DFT results

## Fe5O8 in C2/m
r2SCAN results
a: 10.10 Å
b-axis lattice constant: 5.532 Å
c lattice constant: 4.879 Å
mass per unit volume: 5.228 g/cm³
average nearest-neighbor distance: 1.900 Å
conventional-cell β: 108.4 °

## AgPt12Mg3 in P4/mmm, Li at the Mg position (LiMg) (site 1 of 2), substituted fraction x = 1/6
r2SCAN results
a: 3.940 Å
c lattice constant: 15.65 Å
⟨dNN⟩ (dopant site, 12-fold coordination): 2.756 Å
volumetric strain based on volume per atom: -0.657 %

## GaZn3Nb2 in R-3m
r2SCAN results
a: 4.979 Å
c lattice constant: 12.46 Å

## Sn3Si5Ge8 in I-4, B at the Si position (BSi) (site 2 of 3), substituted fraction x = 1/10
r2SCAN results
a: 5.712 Å
c lattice constant: 22.73 Å
⟨dNN⟩ (dopant site, 4-fold coordination): 2.147 Å
volumetric strain based on volume per atom: -2.522 %

## Ca3Cs3SeI8 in Cm, well-separated dopants
HSE06 results
a: 16.19 Å
b-axis lattice constant: 13.98 Å
c lattice constant: 11.93 Å
minimum distance between the two selenium atoms: 5.935 Å

## Zr2Hf in P-62m, Nb at the Zr position (NbZr) (next to 6 Hf and 6 Zr), substituted fraction x = 1/24
r2SCAN results
a: 5.576 Å
c lattice constant: 5.116 Å
⟨dNN⟩ (dopant site, 12-fold coordination): 3.163 Å
volumetric strain based on volume per atom: -0.704 %

## Cu3PS4 in Pmn21, Mn at the Cu position (MnCu) (site 1 of 2), substituted fraction x = 1/12
r2SCAN results
a: 7.285 Å
b-axis lattice constant: 6.306 Å
c lattice constant: 6.052 Å
⟨dNN⟩ (dopant site, 4-fold coordination): 2.357 Å
volumetric strain based on volume per atom: 1.375 %

## Ca4Pt2Pd in R-3m
r2SCAN results
a: 4.913 Å
c lattice constant: 23.97 Å
mass per unit volume: 6.529 g/cm³
average nearest-neighbor distance: 2.999 Å
mean bond length at the Ca site for 5-fold coordination: 3.007 Å

## WNiO4 in P2/c, Cl at the O position (ClO) (next to 1 Ni and 2 W), substituted fraction x = 1/16
r2SCAN results
remark: not the ground state
a: 4.716 Å
b-axis lattice constant: 5.727 Å
c lattice constant: 5.006 Å
⟨dNN⟩ (dopant site, 3-fold coordination): 2.366 Å
volumetric strain based on volume per atom: 6.111 %

## Mo2InRbO8 in P-3m1, N at the O position (NO) (1-fold site), substituted fraction x = 1/24
r2SCAN results
a: 5.862 Å
c lattice constant: 7.597 Å
mean dopant–nearest-neighbour distance: 1.791 Å
volumetric strain based on volume per atom: 0.254 %

## AlPd6Ta in P4/mmm
r2SCAN results
a: 3.906 Å
c lattice constant: 7.786 Å

## Sc2GaAlN4 in I-4, Ge substituting for Al, 1 in 4
r2SCAN results
a: 4.707 Å
c lattice constant: 9.116 Å
⟨dNN⟩ (dopant site, 4-fold coordination): 1.883 Å
volumetric strain based on volume per atom: 0.314 %

## MoAs in P-6m2
r2SCAN results
a: 3.350 Å
c lattice constant: 3.328 Å
mass per unit volume: 8.773 g/cm³
average nearest-neighbor distance: 2.551 Å
mean bond length at the As site for 6-fold coordination: 2.551 Å

## AlInMg3O6 in R3m, Cl at the O position (ClO) (site 3 of 6), substituted fraction x = 1/18
r2SCAN results
a: 3.365 Å
c lattice constant: 40.88 Å
⟨dNN⟩ (dopant site, 3-fold coordination): 2.278 Å
volumetric strain based on volume per atom: 6.560 %

## Pt3RhCa2Si4 in C222, Hf at the Ca position (HfCa), substituted fraction x = 1/6
r2SCAN results
a: 5.770 Å
b-axis lattice constant: 5.766 Å
c lattice constant: 10.10 Å
⟨dNN⟩ (dopant site, 16-fold coordination): 3.159 Å
volumetric strain based on volume per atom: -1.397 %

## GeSi5C5Sn in Pm, P at the Sn position (PSn), substituted fraction x = 1/4
r2SCAN results
a: 5.727 Å
b-axis lattice constant: 3.244 Å
c lattice constant: 7.990 Å
⟨dNN⟩ (dopant site, 4-fold coordination): 1.950 Å
volumetric strain based on volume per atom: -2.293 %

## AlYLaMg, (110) film, ~8 Å thick
PBEsol results
a: 5.279 Å
b-axis lattice constant: 7.465 Å
average nearest-neighbor distance: 3.156 Å
vertical distance between the top and bottom atoms: 5.715 Å

## HgMgSe2 in Pmn21
r2SCAN results
a: 4.301 Å
b-axis lattice constant: 8.535 Å
c lattice constant: 6.065 Å

## Pd5ZrAs in P4/mmm, Mo at the Zr position (MoZr), substituted fraction x = 1/4
r2SCAN results
a: 4.018 Å
c lattice constant: 7.036 Å
⟨dNN⟩ (dopant site, 12-fold coordination): 2.811 Å
volumetric strain based on volume per atom: -0.780 %

## BaSrAl4O8 in Imm2
PBEsol results
a: 8.310 Å
b-axis lattice constant: 9.086 Å
c lattice constant: 5.079 Å

## Ni3Ba in P63/mmc
r2SCAN results
a: 4.084 Å
c lattice constant: 10.63 Å
mass per unit volume: 6.777 g/cm³
average nearest-neighbor distance: 2.493 Å
shortest interatomic distance: 2.367 Å

## ZnAl2SnO6 in R3
HSE06 results
a: 5.016 Å
c lattice constant: 13.37 Å

## GaMg2 in P-62c, Sn at the Mg position (SnMg) (13-fold site), 8.33% Sn doping
PBEsol results
a: 7.807 Å
c lattice constant: 6.842 Å
⟨dNN⟩ (dopant site, 13-fold coordination): 3.153 Å
volumetric strain based on volume per atom: 1.433 %

## Ru6NbTa in I4/mmm, Hf at the Ta position (HfTa), substituted fraction x = 1/4
r2SCAN results
a: 5.489 Å
c lattice constant: 15.50 Å
⟨dNN⟩ (dopant site, 12-fold coordination): 2.783 Å
volumetric strain based on volume per atom: 0.539 %

## LaInSe2 in R-3m
r2SCAN results
a: 4.387 Å
c lattice constant: 22.98 Å
mass per unit volume: 5.356 g/cm³
average nearest-neighbor distance: 3.103 Å
mean bond length at the La site for 6-fold coordination: 3.024 Å

## Ca4N2ClI in R-3m
r2SCAN results
a: 3.731 Å
c lattice constant: 41.48 Å

## Zn4Hg3CdTe8 in Pmm2, Al at the Hg position (AlHg) (site 2 of 2), substituted fraction x = 1/6
r2SCAN results
a: 4.476 Å
b-axis lattice constant: 8.990 Å
c lattice constant: 12.67 Å
⟨dNN⟩ (dopant site, 4-fold coordination): 2.663 Å
volumetric strain based on volume per atom: -0.093 %

## Mo5Cr3N8 in Pmm2
r2SCAN results
a: 2.807 Å
b-axis lattice constant: 10.96 Å
c lattice constant: 4.845 Å

## NiIr4La2Ge3 in P-4m2, Pt at the Ir position (PtIr) (site 2 of 3), substituted fraction x = 1/12
r2SCAN results
a: 4.207 Å
c lattice constant: 10.36 Å
⟨dNN⟩ (dopant site, 4-fold coordination): 2.546 Å
volumetric strain based on volume per atom: 0.235 %

## ZnAg4La in F-43m, Zr at the La position (ZrLa), substituted fraction x = 1/4
PBEsol results
a: 7.732 Å
⟨dNN⟩ (dopant site, 16-fold coordination): 3.140 Å
volumetric strain based on volume per atom: -2.271 %

## Bi2CaO4 in C2/m, Sb at the Bi position (SbBi), substituted fraction x = 1/8
r2SCAN results
a: 11.16 Å
b-axis lattice constant: 3.518 Å
c lattice constant: 6.659 Å
⟨dNN⟩ (dopant site, 3-fold coordination): 2.031 Å
volumetric strain based on volume per atom: -0.558 %

## RuTaSi in Pnma
r2SCAN results
a: 6.298 Å
b-axis lattice constant: 3.839 Å
c lattice constant: 7.243 Å